Simulation summary

When an O atom (bonded to 1 In, 1 Ga and 2 Zn; to 2 In and 2 Zn without the defect; 1.84 Å from the defect) at an O vacancy holding one H (charge +1; as H on metal; the missing O was bonded to 1 In, 1 Ga and 2 Zn; nearest metals Ga at 1.9 Å, In at 2.2 Å, Zn at 2.3 Å, Zn at 2.5 Å and Zn at 3.6 Å) in amorphous InGaZnO4 quenched at 270 K/ps is calculated with DFT-r2SCAN (remark: not checked against measurements; a learned potential made the glass; includes a lasting rearrangement of the glass; without the cell's charged background, about 0.2 eV higher per unit of positive charge; with the core hole its sign may differ), the initial-state O 1s binding energy relative to the average for oxygen in the defect-free film is 0.63 eV and the O 1s binding energy shift in the initial-state approximation, relative to the same atom without the defect is 0.40 eV.

We ran HSE06 ΔSCF on r2SCAN geometries on an O atom (neighbours In at 2.04 Å (which has 5 O), In at 2.06 Å (6 O), In at 2.09 Å (5 O)) in a-In2O3 (defect-free, melt-quenched sample 2) (remark: not checked against measurements; a learned potential made the glass) and found that its oxygen 1s core-level binding energy minus its mean value in the film without defects is -0.24 eV.